Calculated properties

compound; system; functional; closest Al(ads)–Co(surf) contact [Å]; shortest adsorbate-surface Al-Al bond length [Å]; length of the Al–C bond in the adsorbed state [Å]; length of the C–H bond in the adsorbed state [Å]
Al(CH3) on Al(CH3)-precovered (7.7 nm⁻²) Al/Co-terminated CoAl(110); 0.91 nm² surface supercell; rev-vdW-DF2; 2.35; 2.72; 1.98; 1.10